Simulation summary

| Compound | Symmetry | Case | Theory | Remark | Theoretical band-gap energy [eV] |
|---|---|---|---|---|---|
| Sb$_{2}$S$_{2}$Te | No. 160 | - | HISS | - | 1.12 |
| ullmannite-type IrSbS | - | (001) surface plane, 6.0 Å thick | TASK | - | 0.76 |
| BaIr$_{4}$In$_{6}$ | - | (001)-oriented film, ca. 10 Å thick, in the ordered crystal's own setting, outermost In sites occupied by Al | hybrid DFT (HSE06) | - | 0.00 |
| BeTl$_{2}$GeTe$_{4}$ | No. 121 | - | DFT-LDA | - | 0.36 |
| ordered V$_{2}$Se$_{0.25}$S$_{0.75}$ | No. 107 | - | r2SCAN+D3(BJ) | - | 0.00 |
| MgZr$_{2}$In | No. 139 | - | hybrid DFT (HSE06) | - | 0.00 |
| Hf$_{5}$TiPdSb | No. 25 | - | DFT (PBEsol) | - | 0.00 |
| Ir$_{2}$S$_{3}$ | No. 60 | (010) surface plane, 6.0 Å thick | N12-SX | doubtful: the run may have ended in a false, metastable or unconverged electronic or spin state | 0.00 |